Task: estimate the PBEsol result for Hf2GeN in P63/mmc (under biaxial strain of +2.4% in the (0001) plane, other dimensions fixed).
Answer: lowest Γ-point phonon frequency excluding acoustic modes (imaginary reported as negative) 59.59 1/cm

Task: estimate the MACE-MPA-0 (machine-learned potential) result for RbAuSeS2 in C2/c (remark: doubtful: it relaxed to a cell whose proportions differ from the given one's by over 8%).
Answer: lowest Γ-point phonon frequency excluding acoustic modes (imaginary reported as negative) 17.47 1/cm

Task: estimate the MACE-MPA-0 (machine-learned potential) result for In2Ga3AsBi4 in R3m (on the lattice of In2Al3AsBi4).
Answer: lowest Γ-point phonon frequency excluding acoustic modes (imaginary reported as negative) 19.45 1/cm

Q: What does BLYP+D3 give for ordered Cs0.5K0.5Br in R-3m?
A: The lowest Γ-point phonon frequency excluding acoustic modes (imaginary reported as negative) is 59.31 1/cm.